Simulation summary

crystal & space group & system & method & remark & formation energy [eV/atom] & experimental value \\
\hline
TaAlO₄ & P2/c & - & WC & doubtful: it includes the strain energy of another functional's geometry & -3.05 & - \\
AuRuC2O6 & R-3 & - & LDA & - & -1.08 & - \\
Zr₂PbSnO₆ & Pmm2 & - & MACE-MPA-0 (machine-learned potential) & - & -2.57 & - \\
Ge₂SbScTe₅ & P3m1 & - & r2SCAN & doubtful: it includes the strain energy of another functional's geometry & -0.43 & - \\
Al₂Ag₂Sr & I4/mmm & - & LDA & - & -0.28 & - \\
LaCa₂CP & P4mm & - & WC & - & -0.50 & - \\
Sn₃La₂SrO₉ & P3̄m1 & - & PBE & doubtful: it includes the strain energy of another functional's geometry & -2.05 & - \\
AlGaP₂ & Pmn2₁ & - & MACE-MPA-0+D3(BJ) (machine-learned potential) & - & -0.49 & - \\
Hf₂SSe₃ & P3̄m1 & P3̄m1-type order, 25% pairs of dissimilar atoms & PET-OMat-S+D3(BJ) (machine-learned potential) & - & -1.43 & - \\
TiGdO₂S & P4/mmm & - & MACE-MPA-0 (machine-learned potential) & - & -2.52 & - \\
Al₂InAs₂Sb & Cm & - & PBE & - & -0.30 & - \\
Al₄TeSeS₂ & P3m1 & - & PBE+D3(BJ) & - & -0.65 & - \\
Ga₃PAsSb & Cm & - & MACE-MPA-0 (machine-learned potential) & - & -0.30 & - \\
In₄GeO₈ & C2/m & - & PBE & - & -1.49 & - \\
BiAgS₂ & R3̄m & - & revPBE+D3 & - & -0.35 & BiAgS2 (phase not stated): formation enthalpy -118.6 kJ/mol, or -0.3073 eV/atom (298 K, EMF) \\
Ta₂LuYO₈ & P2 & - & LDA & - & -3.70 & - \\
NaAsF₄ & R3̄m & - & PET-MAD-S 1.6 (machine-learned potential) & - & -2.30 & - \\
ZrCl₂ & - & ultrathin sheet & PET-MAD-S 1.6 (machine-learned potential) & - & -1.91 & - \\
Ni3Cu3Si2 & Pmm2 & - & LDA & - & -0.27 & - \\
ZnFe₆Si & P2/m & - & PBE & - & -0.03 & - \\
SnHfSSe₃ & P3m1 & - & r2SCAN & doubtful: it includes the strain energy of another functional's geometry & -1.00 & - \\
Ru₃TiO₈ & C2/m & - & MACE-MPA-0 (machine-learned potential) & - & -1.61 & - \\
SnHfSr₂O₆ & Fm3̄m & - & SevenNet-l3i5 (machine-learned potential) & - & -2.79 & - \\
hexagonal AlPdY & - & - & WC & doubtful: it includes the strain energy of another functional's geometry & -0.90 & - \\